Simulation summary

DFT (r2SCAN) predicts that the (010) surface of Ru5ZnAl7 [Cmmm] has a surface formation energy of 1.42 J/m².
DFT (r2SCAN) gives Pb3Ge2O10 [C2/m] a D_calc of 8.55 g/cc, an energy relative to competing phases of 15 meV per atom and a cohesive energy per atom of 4.28 eV per atom.
r²SCAN+rVV10 predicts that a (001)-oriented surface of strontium tantalum molybdenum arsenide (SrTa18Mo16As4) [P4/mmm] has a vacuum work function of 2.30 eV.
HSE06 with spin-orbit coupling where it matters, averaged at 300 K predicts that Ag2HfI2Cl4 [P2/c] (carriers: holes) has an average hole effective mass (HSE06) of 1.15 m₀.
DFT (r2SCAN) gives a (010)-oriented surface of potassium yttrium germanide (KY4Ge5) [Cmcm] a surface formation energy of 0.10 J/m².
DFT (r2SCAN) predicts that yttrium molybdenum oxide (Y6MoO12) [R-3] has a shear modulus of elasticity of 71 GPa and a tensile modulus of 185 GPa.
DFT (r2SCAN) gives a (11-23)-oriented surface of vanadium cobalt zinc silicide (V12Co8ZnSi3) [R-3m] a surface formation energy of 2.60 J/m².
DFT (r2SCAN) gives iridium copper germanide (IrCuGe2) [Pnnm] a D_calc of 10.58 g/cc, an energy relative to competing phases of 46 meV per atom, a cohesive energy per atom of 4.85 eV per atom and an electronic DOS g(EF) of 0.34 per eV per atom.
DFT (PBEsol) predicts that RbMg6(BF4)F12 [C2/m] has a bulk modulus of 42 GPa.
DFT (r2SCAN) predicts that a (301)-oriented surface of rhodium silicide (Rh5Si4) [P21/m] has a vacuum work function of 4.80 eV.
DFT (r2SCAN) gives Ra2LaSbO6 [Fm-3m] a formation energy per atom of -2.81 eV per atom.
r²SCAN+rVV10 predicts that the (201) surface of W2Re3O2N8H5 [Cm] (remark: may be polar) has a surface formation energy of 2.27 J/m².
r²SCAN+D4 predicts that actinium carbide (AcC9) [P-3m1] has a bulk modulus of 152 GPa.
DFT (r2SCAN) predicts that scandium niobium carbide (Sc3NbC3) [Pm-3m] has a bulk modulus of 182 GPa.
DFT (r2SCAN) predicts that monoclinic Ga2Se3 has a clamped-ion permittivity ε∞ computed with the r2SCAN functional of 6.89. Measurements on Ga2Se3 (phase not stated) find an electronic permittivity of 8.9.
r²SCANh gives Lu4Ta12O35S [Cm] a formation energy per atom of -3.22 eV per atom.
hybrid DFT (HSE06) predicts that Pr4Th6H6Se15 [P-6] (remark: 4f levels left out) has a calculated bandgap of 1.71 eV.
DFT (r2SCAN) predicts that scandium titanium carbide (Sc4Ti9C11) [C2/m] has a D_calc of 4.36 g/cc, an energy relative to competing phases of 25 meV per atom and an electronic DOS g(EF) of 0.19 per eV per atom.
r²SCAN+rVV10 predicts that potassium scandium bromide (K3ScBr6) [R-3] has a magnetization M of 0.00 μ_B/atom.
DFT (r2SCAN) gives intermetallic LaIrIn [P-62m] an average volume per atom of 23.3 Å^3/atom.
DFT (r2SCAN) predicts that potassium barium yttrium hydride (KBaYH6) [F-43m] has a formation energy per atom of -0.32 eV per atom.
r²SCAN+U+rVV10 predicts that Ni(N2)(NO3)2 [Pc] has a formation energy per atom of -0.45 eV per atom.
r²SCAN+U gives nickel osmium oxide (Ni19OsO20) [P-1] an average volume per atom of 9.3 Å^3/atom.
DFT (r2SCAN) predicts that a (010)-oriented surface of titanium oxide (Ti5O7) [C2/m] has a vacuum work function of 2.62 eV.
r²SCAN+rVV10 gives a (100)-oriented surface of indium gallium aluminum telluride (In2GaAlTe4) [I-42m] a surface formation energy of 0.30 J/m².
B3LYP gives Ca2PbSnSi2O10 [P-1] an average volume per atom of 13.0 Å^3/atom.
r²SCAN+rVV10 predicts that beta-Sn [I41/amd] has a shear modulus of elasticity of 26 GPa and a tensile modulus of 69 GPa. Experimentally, Sn (I41/amd) has a shear modulus of 18 GPa (β) and a Young's modulus of 55 GPa (298 K).
DFT (r2SCAN) gives Na2CaTeBr2 [Ibam] a D_calc of 3.57 g/cc, an energy relative to competing phases of 37 meV per atom and a cohesive energy per atom of 3.34 eV per atom.
a learned potential, on a structure that the potential relaxed and DFT didn't gives ScTa2N2 [Immm] a MLIP-relaxed volume (no DFT relaxation) of 12.74 Å^3/atom, an E_f (MLIP energy and geometry, not DFT-relaxed) of -1.220 eV per atom and a machine-learned force field energy above the hull of competing phases (MLFF-optimised geometry, not optimised by DFT) of 233 meV per atom.
r²SCAN+rVV10 predicts that InSbSe3 [R-3] has a calculated bandgap of 0.55 eV. Experiment gives InSbSe3 (α, orthorhombic) a band gap of 1.1 eV.
DFT (r2SCAN) predicts that Na2TcO4F [I41/amd] has a formation energy per atom of -2.03 eV per atom.
DFT (r2SCAN) gives AgAsS [Pnma] a bulk modulus of 53 GPa.